Simulation summary

* bare (110) face of tungsten, tetrakis(tert-butoxo)hafnium adsorbed on a full inhibitor layer of butanal (bound by butanal → C4H7O* + ½ H2; 4.0 per nm²), surface cell area 1.48 nm²: r2SCAN+rVV10 interatomic distance of the closest molecule–inhibitor hydrogen–hydrogen pair 2.19 angstrom, height of the precursor's Hf relative to the undisturbed layer's topmost non-H atom 3.0 angstrom, Bader net charge of the adsorbate 0.02 e
* bare (0001) face of ruthenium, tricarbonyl(trimethylenemethane)ruthenium adsorbed on a full inhibitor layer of methanesulfonic acid (bound by MeSO3H → CH3SO3* + ½ H2; 5.7 per nm²), less one molecule per cell,, surface cell area 1.57 nm²: r2SCAN+rVV10 interatomic distance of the closest molecule–inhibitor hydrogen–hydrogen pair 2.07 angstrom, height of the precursor's Ru relative to the undisturbed layer's topmost non-H atom 2.7 angstrom, Bader net charge of the adsorbate 0.00 e